DFT results

a-Si2N2O (1.7 NH2 nm⁻², 3.4 OH nm⁻², 3.4 NH nm⁻²), etch step (*N)(*O)2SiF + HF(g) + NH3(g) → (*N)(*O)SiF2 + *OH + NH3(g) (HF breaking the Si-O back bond, with NH3 as the proton's relay), at the Si that starts bonded to F at 1.59, O at 1.62, O at 1.62 and N at 1.70 Å, whose 1.62 Å bond breaks, 1.18 nm² cell
functional: r2SCAN+rVV10
remark: not checked against measurements; a proton is already shared or passed in the adsorbed state; one patch of a glass that a learned potential made; one site of one small amorphous model; the surface is metastable, as it has a lower form
coadsorption energy E_coads of both reactant molecules (negative = bound): -1.73 eV

dissociation of adsorbed SiCl4 into SiCl3* and Cl* on Si-terminated Mo3Si(110) bearing 3.7 N(CH3)2 per nm², 1.35 nm² cell
functional: harmonic transition-state theory on optB88-vdW//rev-vdW-DF2
remark: the same calculation in rev-vdW-DF2 missed its lab check on clean surfaces' barriers; the search may have missed a lower arrangement of the layer; DFT didn't follow the whole path; may be too fast, as any rise to the separated fragments isn't counted
lg(k_fwd/s⁻¹) at 200 °C: -0.3
lg(k_fwd/s⁻¹) at 300 °C: 1.8
lg(k_fwd/s⁻¹) at 400 °C: 3.2
log₁₀ of the reaction probability per gas-surface collision at 300 °C, without blocking by the layer: -10.4

SF4 adsorbate on a bare m-HfO2(-111) slab, coverage 0.76 per nm², intact
functional: HSE06-D3//r2SCAN+rVV10
remark: not checked against measurements; at best metastable, as a reacted form is lower in r2SCAN+rVV10
electronic adsorption energy ΔE_ads, exothermic negative: -0.80 eV

the reactant complex of the gas-phase protolysis InCl3 + CH3SH → In(CH3S)Cl2 + HCl, singlet
functional: ωB97M-V//ωB97X-D3(BJ)
remark: not checked against measurements
ΔH(298 K) relative to separated reactants: -87.5 kJ mol⁻¹